{"compound": "Hf₃GeN", "space_group": "#63", "system": "+1.6% biaxial strain in the (100) plane, other dimensions held", "method": "DFT-PBEsol", "computed band gap [eV]": 0.00}
{"compound": "Si3C2Sn", "space_group": "P3m1", "method": "hybrid DFT (HSE06)", "computed band gap [eV]": 0.00}
{"compound": "aluminium monoselenide", "system": "free-standing 2D crystal, +1% biaxial strain in its plane", "method": "WC", "computed band gap [eV]": 1.82}
{"compound": "WIr", "space_group": "#65", "method": "MGGAC", "computed band gap [eV]": 0.00}
{"compound": "strontium tungsten oxide", "space_group": "#141", "system": "on the lattice of BaWO4", "method": "DFT-PBEsol", "computed band gap [eV]": 4.48}
{"compound": "C₂H₆N₄Se₂", "space_group": "#14", "system": "+1.5% biaxial strain in the (001) plane, other dimensions held", "method": "DD-RSH-CAM", "computed band gap [eV]": 3.10}
{"compound": "C2F3N", "space_group": "Cmc21", "system": "at 3 GPa", "method": "GW (G₀W₀@HSE06)", "computed band gap [eV]": 12.36}
{"compound": "CoCr₂SnO₆", "space_group": "#146", "method": "hybrid DFT (HSE06)", "computed band gap [eV]": 3.78}
{"compound": "Tl₃WO₃F₃", "space_group": "#146", "system": "at 4 GPa", "method": "DFT (r2SCAN)", "computed band gap [eV]": 3.15}
{"compound": "CaCo₂Ge₂", "space_group": "#139", "system": "on the lattice of GdCo2Ge2", "method": "DFT-PBEsol", "computed band gap [eV]": 0.00}
{"compound": "Ba5Zn6", "space_group": "P-6m2", "method": "hybrid DFT (HSE06)", "computed band gap [eV]": 0.00}
{"compound": "Ga₃Al₅As₈", "space_group": "#8", "system": "+2.25% uniaxial strain along [001]", "method": "DFT-PBEsol", "computed band gap [eV]": 0.82}
{"compound": "Pb₆CdS₇", "space_group": "#139", "system": "+1% biaxial strain in the (001) plane, other dimensions held", "method": "DFT (r2SCAN)", "computed band gap [eV]": 1.07}
{"compound": "Zr₃Ni₄Ge₂Si₂", "space_group": "#71", "system": "+2% biaxial strain in the (010) plane", "method": "hybrid DFT (HSE06)", "computed band gap [eV]": 0.00}
{"compound": "Pb2Pd3O5", "space_group": "Cmmm", "system": "at 15 GPa", "method": "DFT (r2SCAN)", "computed band gap [eV]": 0.00}
{"compound": "dimanganese trisulfide", "space_group": "#167", "system": "-1.5% biaxial strain in the (0001) plane, other dimensions held", "method": "hybrid DFT (HSE06)", "computed band gap [eV]": 0.00}
{"compound": "Pt₉AuSn₂", "space_group": "#123", "system": "+1% biaxial strain in the (001) plane", "method": "hybrid DFT (HSE06)", "computed band gap [eV]": 0.00}
{"compound": "rubidium dibromoiodate", "space_group": "#166", "system": "+2.4% uniaxial strain along [0001]", "method": "DFT (LDA)", "computed band gap [eV]": 1.72}
{"compound": "zinc aluminate spinel", "space_group": "#227", "method": "hybrid DFT (HSE06)", "computed band gap [eV]": 5.95}
{"compound": "hcp Ru", "space_group": "P63/mmc", "system": "+1.5% uniaxial strain along [11-20], other dimensions held", "method": "WC", "computed band gap [eV]": 0.00, "observed": "unstrained Ru (hexagonal, P63/mmc): band gap 0 eV (a metal, no gap)"}
{"compound": "CdIn2SiO6", "space_group": "R3", "system": "+3% uniaxial strain along [0001]", "method": "hybrid DFT (HSE06)", "computed band gap [eV]": 2.85}
{"compound": "titanium orthosilicate", "space_group": "#88", "system": "+3% uniaxial strain along [110]", "method": "revTPSS", "computed band gap [eV]": 2.47}
{"compound": "SiGe₃", "space_group": "#156", "method": "DFT-PBEsol", "remark": "doubtful: the gap is so narrow that the bands may be crossed or inverted", "computed band gap [eV]": 0.06}
{"compound": "Co₃Ti₂S₂", "space_group": "#166", "system": "on the lattice of Co3Sn2S2", "method": "hybrid DFT (HSE06)", "remark": "doubtful", "computed band gap [eV]": 0.00}